Calculated properties

- Cs2Np2ZrSe6 (space group C2/m): r²SCAN+rVV10 sizes of spin moments (with spin-orbit coupling, Np) 3.54 μB, net spin moment (with spin-orbit coupling) 7.75 μB per formula unit
- BaNiGa4 (space group Pmma): r²SCAN absorption of a small sphere in water (400 to 700 nm) 13 μm²/μm³, absorption of a small sphere in water (700 to 1350 nm) 5.3 μm²/μm³